Calculated properties

| formula | case | method | remark | result |
|---|---|---|---|---|
| amorphous In-Ga-Zn oxide (In:Ga:Zn = 4:1:1) | Ga atom (bonded to 4 O at 1.83 to 1.86 Å), defect-free, quenched sample 1 | LAK on r2SCAN geometries | such values missed their lab check; a learned potential made the glass; the sign means little, as η is near 1 | C_Q (e²qQ/h) of ⁷¹Ga -8.2 MHz |
| gas-phase silylation Mo(CH2CHCH2)Cp(CO)2 + SiH4 → Mo(CH2CHCH2)(SiH3)(CO)2 + CpH | - | transition-state theory with Eckart tunneling on PBE0-D3(BJ)//ωB97X-D3(BJ) | not checked against measurements | log₁₀ of the rate coefficient in cm³ molecule⁻¹ s⁻¹ at 100 °C in the high-pressure limit -44.5; log₁₀ of the rate coefficient in cm³ molecule⁻¹ s⁻¹ at 200 °C in the high-pressure limit -37.8; log₁₀ of the rate coefficient in cm³ molecule⁻¹ s⁻¹ at 300 °C in the high-pressure limit -33.4; log₁₀ of the rate coefficient in cm³ molecule⁻¹ s⁻¹ at 400 °C in the high-pressure limit -30.3 |
| Σ3 [1-10] asymmetric tilt grain boundary with (771)/(113) boundary planes in fcc Cu | - | RPBE | not checked against measurements | work of separation per unit area 2.33 J m⁻² |
| amorphous phase of In-Ga-Zn-O with 3:1:1 cation stoichiometry | Zn atom (bonded to 5 O; 3.69 Å from the defect) at an O vacancy (charge 0; the missing O was bonded to 2 In and 1 Zn; nearest metals In at 1.7 Å, Zn at 1.8 Å, In at 1.9 Å, In at 3.3 Å and Zn at 3.3 Å) | r2SCAN | such values missed their lab check; a learned potential made the glass; it may ionize in a larger cell; includes a lasting rearrangement of the glass | ⁶⁷Zn NMR quadrupolar coupling parameter C_Q 12.5 MHz; asymmetry parameter of the nuclear quadrupole interaction 0.84 |